Calculated properties

pyrochlore Lu₂Sn₂O₇, temperature: 300; HSE; lattice thermal conductivity in its best direction at 300 K by the Boltzmann equation in HSE06 2.32 W/(m K); mean lattice thermal conductivity with one isotope of each element at 300 K by the Boltzmann equation in HSE06 2.34 W/(m K); share of the heat-carrying phonons' scattering that is by four-phonon collisions at 300 K by the Boltzmann equation in HSE06 15.8 %; free path beyond which half of the heat is carried at 300 K by the Boltzmann equation in HSE06 25.1 nm; lattice thermal conductivity along a at 300 K by the Boltzmann equation in HSE06 2.32 W/(m K); lattice thermal conductivity along b at 300 K by the Boltzmann equation in HSE06 2.32 W/(m K)
RbSeO₂F in Pnma; PBE0; calculated band gap 5.99 eV
MnFe₄Ga in P3m1; r²SCAN; shear modulus 66 GPa; Young's modulus 171 GPa
ordered CdSe₀.₂S₀.₈ in R3m; r²SCAN; shear modulus 17 GPa; Young's modulus 46 GPa
ordered Mg₀.₂₅Zn₀.₇₅Te in I4̄2m; Boltzmann equation in the hybrid HSE06; share of the lattice thermal conductivity that is tunnelling between modes at 300 K by the Boltzmann equation in HSE06 1.00 %; ratio of the best direction's lattice thermal conductivity to the worst's at 300 K by the Boltzmann equation in HSE06 1.05; lattice thermal conductivity in HSE06 at 300 K in the worst direction 12.2 W/(m K); mean width of the phonons, as a share of their frequency, at 300 K by the Boltzmann equation in HSE06 1.00 %; mean lattice thermal conductivity at 300 K by the Boltzmann equation in HSE06 12.62 W/(m K)
beta-GaSe in P63/mmc, temperature: 600, carriers: electrons, doping: 19; r²SCAN; mobility of electrons at 600 K by AMSET along the second-best axis 60 cm²/(V s); share of polar phonons in the pure crystal's scattering of electrons at 600 K 91 %; rate at which polar phonons scatter electrons in the pure crystal at 600 K 76.0 per ps; mobility with 10¹⁹ electrons per cm³ at 600 K by AMSET 41 cm²/(V s); conductivity with 10¹⁹ electrons per cm³ at 600 K by AMSET 66 S/cm; peak power factor with electrons at 600 K by AMSET along the best axis 43.8 μW/(cm K²)
ordered Hf₀.₅Ti₀.₅O₂ in P2/c, no spin; r²SCAN; density 7.26 g/cm³; cohesive energy 7.28 eV/atom; vs expt.: Hf0.5Ti0.5O2 (Pbcn): density 7.21 g/cm³
AgCuAl₂Se₄ in I4̄; HSE; calculated least direct gap 2.23 eV
RbKP₃ in Fmmm; Boltzmann equation in r²SCAN; mean width of the phonons, as a share of their frequency, at 300 K by the Boltzmann equation in r2SCAN 26.62 %
Ti₃Mn in Fm3̄m, gap: HSE06, wavelength: 365, period: 100, width: 30, height: 200; r²SCAN, with independent particles; film's refractive index n at 365 nm 3.45; film's extinction coefficient k at 365 nm 2.98
K3Tl4Te4 in Immm; GGA-PBEsol; volume 36.0 Å³ per atom
Na₂ZnSiO₄ in Pc; r²SCAN; formation energy -2.35 eV per atom
Er₂Cu₉Ti₁₂O₃₆ in P3̄; r²SCAN+U; density 5.67 g/cm³; energy above competing phases 13 meV/atom
B1 BaO; PBEsol, with HSE06's band energies; acoustic phonons' share of the electrons' resistance, to the nearest 5% 5 %; momentum relaxation time of electrons 12 fs; electron mobility from full matrix elements, along the best axis 42 cm²/(V s); size of the Seebeck coefficient with 10¹⁸ electrons per cm³, by that model 460 μV/K; electrons' density-of-states mass on HSE06's bands 1.17 mₑ; weighted electron mobility, the mobility times the density-of-states mass to the power 3/2 53 cm²/(V s)
Na4Sn2Bi5 in P2/m; r²SCAN+rVV10; density 6.48 g/cm³; energy above competing phases 142 meV/atom; cohesive energy 2.34 eV/atom; states at Fermi level 0.37 per eV per atom
Li₂SrZn₂Si₂ in R3̄m; r²SCAN; shear modulus 44 GPa; Young's modulus 101 GPa
YZr2Ru3 in P4/mmm; r²SCAN; formation energy -0.62 eV per atom
Y5V2O12 in P-1; r²SCAN+U; formation energy -3.51 eV per atom
Mg₂CdZn₂S₅ in I4̄m2; r²SCAN+rVV10; magnetic moment 0.00 μB per atom
ZnAlCrO₄ in Imma; r²SCAN+U (remark: without scattering by spins); lattice thermal conductivity along a at 300 K by the Boltzmann equation in r2SCAN+U 31.29 W/(m K); lattice thermal conductivity along b at 300 K by the Boltzmann equation in r2SCAN+U 35.14 W/(m K); lattice thermal conductivity along c at 300 K by the Boltzmann equation in r2SCAN+U 34.77 W/(m K); lattice thermal conductivity in its best direction at 300 K by the Boltzmann equation in r2SCAN+U 35.14 W/(m K); mean lattice thermal conductivity with one isotope of each element at 300 K by the Boltzmann equation in r2SCAN+U 34.86 W/(m K)
BeZnSi₂As₄ in I4̄; HSE; volume 20.2 Å³ per atom
RbMoO(PO₄)Cl in P4/nmm; Boltzmann equation in r²SCAN+U; mean width of the phonons, as a share of their frequency, at 300 K by the Boltzmann equation in r2SCAN+U 13.9 %
Y₄Bi₃ in I4̄3d; r²SCAN+rVV10; bulk modulus 64 GPa
(100)-oriented defect chalcopyrite ZnAl₂Te₄ surface; r²SCAN+rVV10; ionization energy 5.53 eV